First-principles data

Sr2HfNbO6 (I4/m) by SevenNet-0 (machine-learned potential) -> min. optical phonon freq. at Γ (imag. as negative) -39.18 cm⁻¹